Simulation summary

Crystal & Space group & Case & Theory & Remark & Magnetization M [μB per atom] & expt. \\
\hline
NpSO5 & - & sheet, +1.2% biaxial strain in its plane & HISS & - & 0.1 & - \\
NbMn$_2$Ga & Fm$\bar{3}$m, No. 225 & on the lattice of MoMn2Ga & DFT (r2SCAN) & - & 1.3 & - \\
FeGe$_6$Se$_3$Te$_4$ & R3m, No. 160 & - & r2SCAN+rVV10 & - & 0.3 & - \\
FeIr$_4$Al$_3$ & P4/mmm, No. 123 & - & DFT (r2SCAN) & - & 0.6 & - \\
Fe$_5$Al$_6$ & Immm, No. 71 & - & DFT-PBEsol & - & 0.4 & - \\
MnFePt2Ni4 & Pmm2 & +1.6% biaxial strain in the (001) plane & DFT (r2SCAN) & - & 1.3 & - \\
LaMnNP & P4/nmm & - & hybrid DFT (HSE06) & - & 0.5 & - \\
FeCo$_2$PtNi$_4$ & Pmmm, No. 47 & - & optB86b-vdW & - & 1.1 & - \\
Sc2FeZn4Ge2 & I4/mmm & on the lattice of Sc2FeAl4Ge2 & PBEsol+SOC & - & 0.2 & - \\
Ba$_4$TiRu$_3$O$_{12}$ & R$\bar{3}$m, No. 166 & at 7.5 GPa & DFT (r2SCAN) & - & 0.2 & - \\
PuCo$_3$ & R$\bar{3}$m, No. 166 & +1% biaxial strain in the (0001) plane & DFT (r2SCAN) & - & 2.0 & - \\
CaLaIrCo & Amm2, No. 38 & - & DFT-PBEsol & - & 0.2 & - \\
FeMnS3 & P21/m & - & AM05 & - & 0.7 & - \\
Sc$_3$Cu$_4$ & I4/mmm, No. 139 & - & HISS & - & 0.1 & - \\
Mg2Al2MnS6 & C2/m & - & DFT (r2SCAN) & - & 0.5 & - \\
Sr2RuAlO6 & Fm-3m & +2% biaxial strain in the (001) plane & DFT (r2SCAN) & not the ground state & 0.3 & - \\
FeIr$_4$ & C2/m, No. 12 & -3% biaxial strain in the (001) plane & optB88-vdW & - & 0.0 & - \\
Y6IrO12 & R-3 & +4.5% uniaxial strain along [0001] & LAK & - & 0.2 & - \\
Ba$_2$OsAs$_2$ & I4/mmm, No. 139 & - & DFT (LDA) & - & 0.0 & - \\
CoPtPdNi$_5$ & P4/mmm, No. 123 & -1% uniaxial strain along [110] & DFT (r2SCAN) & - & 0.8 & - \\
L12 VPt$_3$ & - & - & DFT-PBEsol & - & 0.3 & saturation moment per atom 0.0253 μB (Cu3Au type, atomically ordered) \\
Co$_2$PtPd & P4/nmm, No. 129 & - & DFT (r2SCAN) & - & 1.2 & - \\
FeGa$_4$Al & I4/mcm, No. 140 & +3% uniaxial strain along [110] & WC & - & 0.1 & - \\
Fe$_3$CuPtNi$_7$ & Pmmm, No. 47 & - & AM05 & - & 1.1 & - \\